DFT results

reaction Ru(cymene)(tmm)* → Ru(cymene)* + tmm* on Ru(0001) precovered with 1.9 tmm per nm², 1.59 nm² cell, cymene: p-cymene, tmm: trimethylenemethane
functional: harmonic transition-state theory on RPBE//rev-vdW-DF2
remark: only an estimate, as no saddle converged; may be too fast, as any rise to the separated fragments isn't counted; the reactant is unbound in this method, so this means little
log10 of the forward rate coefficient in s⁻¹ at 200 °C: -20.0
log10 of the forward rate coefficient in s⁻¹ at 300 °C: -14.1
log10 of the forward rate coefficient in s⁻¹ at 400 °C: -10.0

V-substituted 3C-SiC (F-43m) at a doping level of 3.0×10²¹ atoms/cm³ (6.25% of Si lattice positions), periodic array of neutral dopants, at the undoped r2SCAN lattice, site symmetry -42m, no spin-orbit coupling
functional: r2SCAN
remark: not checked against measurements; another form is close in energy, and other methods may prefer it
first moment of the minority-spin V d-derived conduction-band level, measured from the VBM: 3.40 eV
bottom of the minority-spin V d level in the conduction band above the valence band edge: 2.30 eV
highest energy of the minority-spin V d-like states in the conduction band above the top of the valence band: 4.60 eV
degree of filling of the minority-spin vanadium d impurity level lying in the conduction band: 0.0 %
fraction on the vanadium atom of the minority-spin V d level in the conduction band: 64 %

dissociation of adsorbed SiHCl3 into adsorbed SiCl3 and H on O-covered, Si-terminated tetragonal WSi2(112) (12.9 O nm⁻²), 1.24 nm² cell
functional: RPBE//rev-vdW-DF2
remark: not checked against measurements; the surface itself rearranges; may include a further rebuilding of the surface
ΔEr (each adsorbed species calculated separately): 0.00 eV

SiO2(101) (α-cristobalite, 4.9 single silanols/nm²), band of the Si-O stretch of OH bonded to Hf and Si (one mode per cell) at the reacting site before the step O-HfCl(OH)2* + H2O → O-Hf(OH)3* + HCl (earlier: HfCl4 binds at O-H and loses Cl as HCl, then H2O replaces the grafted group's Cl with OH, releasing HCl (twice)), 1.6 nm² cell
functional: PBEsol
average bond length for the stretching mode: 1.684 Å

WO3 glass, reaction W-O + NH3 → W-NH2 + H-O of one molecule with one W-O bond, at one 1.69 Å bond picked as typical, with the attacked W bonded to 6 O, and the leaving O to 1 W
functional: rev-vdW-DF2 on r2SCAN+rVV10 geometries
remark: barely checked against measurements; a learned potential made the glass; other bonds change too; its cells are open ones, with large voids; probably about 0.2 eV too low, to judge by coupled cluster on molecules; the search is unsure in glasses with a metal; includes the molecule's move from another atom, where it may react more easily; the attacked bond doesn't fully break
activation energy relative to the molecule's lowest-energy state next to the bond: 2.11 eV

ordinary Hf-O bond near the o-phase HfO2(100)/a-SiO2 interface, 0.6 Å into the orthorhombic HfO2 from interface 1, total charge 0, reaction: Hf-O + H2O → Hf-OH + H-O
functional: r2SCAN+rVV10
remark: one path at one site in one model; a route with other bond changes is lower; not checked against measurements
forward activation energy: 1.04 eV
Ea,rev: 0.73 eV

Pd(100) + 6.6 Cl/nm² (adsorbed on the bare surface), removal of one surface atom as PdCl2(g), 1.21 nm² cell
functional: RPBE//r2SCAN+rVV10
remark: not checked against measurements; an upper bound; its electronic state is in doubt; r2SCAN+rVV10's magnetism here may be an artefact
lowest removal energy found among the sites, with any ligands supplied by the surface: 1.84 eV

shorted capacitor of monoclinic (P21/c) ZrO2 (001) between RuAl(110) electrodes, 8 cation planes thick, clamped to the polar phase's lattice, twofold axis a along the polar phase's long axis, CsCl-type RuAl strained to fit the film, abrupt single-domain model
functional: r2SCAN+rVV10
remark: not checked against measurements
total energy referenced to the corresponding polar-phase capacitor: -31 meV per formula unit
part of the energy relative to the polar capacitor that comes from the two interfaces and the field: -0.01 J m⁻²

Si(001)-(2×1):H surface, apart from the reacting sites, reaction InCl3(g) → InCl2* + Cl* (dissociative adsorption) at neighbouring atoms of two dimers in one row (bare Si and bare Si), 2.36 nm² cell
functional: RPBE//r2SCAN+rVV10
remark: not checked against measurements
E(product) − E(separated reactants): -2.47 eV

baddeleyite-type hafnia, O-site S paired with an interstitial H atom, charge 0, spin 1/2, on the O site with 3 Hf at a mean 2.08 Å, about C1 symmetry, nucleus: O with 3 Hf at 2.05 to 2.11 Å and 1 H at 2.31 Å, 2.31 Å from the atom with the most spin
functional: HSE06
remark: this charge is never the stable one
¹⁷O HFC principal value Aii (lowest in magnitude): -2.03 MHz
principal component of A(¹⁷O) with the second-largest magnitude: -2.48 MHz
largest-magnitude principal value of the ¹⁷O hyperfine tensor: -10.9 MHz
core spin-polarisation contribution to A_iso(¹⁷O): 1.98 MHz

amorphous oxide of In and Ga in the atomic ratio 3:1, In atom (with a share of the trapped electrons; neighbours O at 2.17, 2.17, 2.25 and 2.33 Å; nearest metal In at 2.91 Å; 2.66 Å from the defect) at an O vacancy holding one H (charge -1; as H on metal; the missing O was bonded to 3 In and 1 Ga; nearest metals In at 1.9 Å, In at 2.0 Å, Ga at 2.1 Å, In at 2.7 Å and Ga at 3.7 Å)
functional: r2SCAN
remark: a learned potential made the glass; it may ionize in a larger cell; metals trap two of the electrons, and in HSE06 such forms are almost never as stable as charge +1
increase in s-electron count within the atomic sphere relative to the same atom without the defect: 0.12

clean wurtzite ZnO(10-10), ordered monolayer of the thiol C6H5F9S (R-SH → RS* + H*, R = 1H,1H,2H,2H-perfluorohexyl, H* on a surface anion)
functional: r2SCAN+rVV10 on rev-vdW-DF2 geometries
remark: this kind of calculation missed its lab check
surface coverage that minimizes the energy per molecule (out of 1.99, 2.39 and 2.98): 1.99 molecules/nm²

subsurface H_i at the Si-terminated hexagonal MoSi2(10-11) surface, 1.4 H atoms/nm², most stable site up to 2.15 Å deep
functional: RPBE on rescaled rev-vdW-DF2 geometries
remark: the same calculation in rev-vdW-DF2 missed its lab check on pure metals
dissociative absorption energy of gaseous H2 per H atom (negative for exothermic uptake): 0.81 eV
energy referenced to hydrogen adsorbed on the surface: 1.12 eV

bixbyite indium(III) oxide [#206], O-site C paired with In-site Ga, charge +3, spin 1/2, on the In site with 6 O at a mean 2.19 Å, about C1 symmetry, nucleus: In with 5 O at 2.09 to 2.20 Å, with the most spin
functional: HSE06
remark: probably depends on the cell's size; the isotropic part lacks core polarization
¹¹⁵In isotropic hyperfine constant: 813 MHz
¹¹⁵In dipolar hyperfine coupling T (A∥ = A_iso + 2T): 13.0 MHz

adsorbate-free hexagonal La2O3(0001), surface O atom (bonded to 3 La, and to Mo of the adsorbate; 0.3 Å above the adsorbate-free surface's top heavy atom) beside intact adsorbed MoO2Cl2, coverage 0.83 per nm²
functional: r2SCAN+rVV10
smallest bonded O–La distance: 2.47 Å
length of the longest oxygen–lanthanum bond: 2.57 Å
oxygen–molybdenum bond distance to the adsorbate: 1.90 Å

fluorinated anatase TiO2(001), with 4.7 terminal F per nm², recoil ejection of O from the surface, kick along the outward normal to the O atom, which has 3 O-Ti bonds to the surface and lies 1.90 Å below the highest atom, 1.28 nm² cell at 0 K, one trajectory after a recoil of 13.44 eV
functional: r2SCAN molecular dynamics
potential energy change at 48.29 fs: 10.05 eV
potential energy change at 65.35 fs: 11.14 eV

elementary step MoO2Cl2* → MoO2Cl* + Cl* on the Si-terminated (110) surface of Mo3Si at a preadsorbed Si coverage of 8.9 nm⁻², 1.35 nm² cell
functional: harmonic transition-state theory on r2SCAN+rVV10//rev-vdW-DF2
remark: the same calculation in rev-vdW-DF2 missed its lab check on clean surfaces' barriers; no saddle, as the path falls straight to the products; may be too fast, as any rise to the separated fragments isn't counted
log10 of the reactive sticking coefficient at 300 °C: 0.0

α-Al2O3 [R-3c], interstitial Cu, net spin 1 μB at charge 0 and 0 μB at charge -1, in a metastable form at charge -1
functional: HSE06
remark: one charge is never the lowest (negative U); such values missed their lab check
0 K emission peak width (FWHM) for capture of a VBM hole by the -1 charge state: 0.61 eV

amorphous mixed oxide of indium, gallium and zinc in the atomic proportions 1:2:1, Ga atom (bonded to 5 O; to 4 O without the defect; 3.84 Å from the defect) at an O vacancy with one H 3.5 Å away (charge -1; as H on metal; the missing O was bonded to 1 In and 2 Ga; the metals nearest to the vacant site are In at 1.5 Å, Ga at 1.7 Å, In at 2.6 Å, Ga at 2.9 Å and Ga at 3.2 Å)
functional: r2SCAN
remark: not checked against measurements; a learned potential made the glass; metals trap two of the electrons, and in HSE06 such forms are almost never as stable as charge +1; without the cell's charged background, about 0.2 eV higher per unit of positive charge; with the core hole its sign may differ
Ga 1s XPS binding energy shift (initial-state approximation) referenced to the mean of all Ga sites in the defect-free film: -0.56 eV
initial-state Ga 1s core-level binding energy shift relative to the same atom in the defect-free structure: -0.34 eV

monoclinic zirconium dioxide [#14], Zr-site Ta paired with an interstitial H atom, charge +1, spin 1/2, about C1 symmetry, nucleus: Zr with 7 O at 2.05 to 2.28 Å, 3.43 Å from the atom with the most spin
functional: PBEsol on HSE06 geometries
remark: this charge is never the stable one
spin density integrated over the atom's Voronoi cell: 0.009 electrons

amorphous In-Ga-Zn oxide (In:Ga:Zn = 2:1:2), Ga atom (bonded to 4 O; 2.40 Å from the defect) at interstitial H (charge +1; as a hydroxyl; nearest metals Ga at 2.4 Å, Zn at 2.4 Å, Ga at 2.9 Å, Zn at 3.0 Å and In at 3.3 Å)
functional: r2SCAN
remark: not checked against measurements; a learned potential made the glass; without the cell's charged background, about 0.2 eV higher per unit of positive charge; with the core hole its sign may differ
Ga 1s XPS binding energy shift (initial-state approximation) referenced to the mean of all Ga sites in the defect-free film: 0.24 eV
initial-state Ga 1s core-level binding energy shift relative to the same atom in the defect-free structure: 0.14 eV

a single Sb adatom on θ-TaN(0001), with a full layer of NH in the places of the next N
functional: rev-vdW-DF2
remark: the same calculation in r2SCAN+rVV10 missed its lab check on barriers; an idealized termination
activation energy for adatom hopping along the easiest direction: 0.364 eV

bilayer of MoSiGeN4 (N-Si-N-Mo-N-Ge-N from the bottom) midway between AbBcBbA BcCaCcB and AbBcBbA CaAbAaC stacking, sites lettered from the bottom, anions in capitals
functional: HSE06-D3(BJ) on r2SCAN+rVV10 geometries
remark: not checked against measurements
potential step ΔV (upper minus lower vacuum): -1073.8 mV

zero-bias junction of FE Hf0.5Zr0.5O2(001) (Pca2_1) with Ti-terminated TiN(111) on both sides, 8 cation planes thick, ordered alloy, rock-salt TiN strained to fit the film, abrupt single-domain model, polarization counted from cubic fluorite, with La in place of all the outermost cations and 1/2 O removed for each outermost cation at its top interface, polarized toward the top interface
functional: r2SCAN+rVV10
remark: not checked against measurements; sensitive to spin
electric displacement field (D) at the film midplane: 54.4 μC/cm²

bimolecular surface step RuF4(ad) + Al(CH3CH(CH2)CH3)3F(ad) → Ru(CH3CH(CH2)CH3)F4(ad) + Al(CH3CH(CH2)CH3)2F(ad) on the Al/Ru-terminated (110) facet of RuAl
functional: rev-vdW-DF2
remark: the barrier may be too low, as DFT didn't follow the whole path
aluminum-carbon distance in the activated complex (bond being broken): 2.21 Å
forming C-Ru bond distance at the TS: 2.46 Å
absolute value of the transition-state imaginary frequency, frozen slab: 230 cm-1
q_ads(TS), net Bader charge: -2.61 e
ZPE correction to the forward barrier: 0.04 eV

SiH3CH3* → CH3* + SiH3* step on Si-terminated NiSi2(111) already holding 1.7 PF3* per nm², 1.15 nm² cell
functional: harmonic transition-state theory on RPBE//rev-vdW-DF2
log10 of the reactive sticking probability at 300 °C, assuming no blocking by the layer: -21.2

the gas-phase protolysis W(NH2)3F3 + NH3 → W(NH2)4F2 + HF
functional: transition-state theory with Eckart tunneling on PBE0-D3(BJ)//ωB97X-D3(BJ)
remark: the same calculation in ωB97M-V missed its lab check on rates
log10 k_HPL at 100 °C (k in cm³/molecule/s): -25.5
log10 k_HPL at 200 °C (k in cm³/molecule/s): -23.0
log10 k_HPL at 300 °C (k in cm³/molecule/s): -21.3
log10 k_HPL at 400 °C (k in cm³/molecule/s): -20.1

Rh–CH2CHCH2 bond cleavage in adsorbed Rh(CH2CHCH2), giving Rh* + CH2CHCH2*, on Rh(100)
functional: harmonic transition-state theory on RPBE//rev-vdW-DF2
remark: an earlier saddle may be higher
log10 of the forward rate coefficient in s⁻¹ at 200 °C: 9.2
log10 of the forward rate coefficient in s⁻¹ at 300 °C: 9.8
log10 of the forward rate coefficient in s⁻¹ at 400 °C: 10.2
log10 kb (s⁻¹ per site, unit coverages) at 300 °C: 9.4

third transition state along the aqueous fluorine anion (F⁻) etching pathway of SiGe, modeled as Si-Ge bond cleavage in the Si(GeH3)(OH)F-GeH3 cluster, 3 further explicit waters, etchant at 1 mol/L, associative path; at this point: H transfer
functional: ωB97M-V/SMD//B3LYP-D4
q_IAO(central Si): 1.63 e
IAO charge on the leaving Ge: -0.19 e

wurtzite gallium(III) nitride [#186], Ga-site Hg, charge +1, spin 1, about Cs symmetry, nucleus: Ga with 4 N at 1.93 to 1.95 Å, 3.91 Å from the atom with the most spin, mean of 2 alike
functional: HSE06
remark: the isotropic part lacks core polarization
principal value of A(⁶⁹Ga) closest to zero: -15.1 MHz
middle principal value of A(⁶⁹Ga) by magnitude: -17.9 MHz
largest-magnitude principal value of the ⁶⁹Ga hyperfine tensor: -19.1 MHz

reaction Al(C2H5)3Cl* + ZrCp2Cl* → Zr(C2H5)Cp2Cl* + Al(C2H5)2Cl* on Al-terminated D023-ZrAl3(110)
functional: rev-vdW-DF2
remark: this method puts whole depositions too far uphill
ΔEr (each adsorbed species calculated separately): 0.07 eV

Ta4N5 [I4/m], C trapped at a vacancy of Ta, C next to 1 N, host N displaced off the lattice sites
functional: r2SCAN+rVV10 on rescaled r2SCAN geometries
remark: not checked against measurements; a site further from the vacancy may bind it more
interstitial C–vacancy binding energy without zero-point correction (positive = attractive): -0.03 eV
vacancy trap binding energy for the carbon interstitial (attraction positive, r2SCAN ZPVE included): -0.04 eV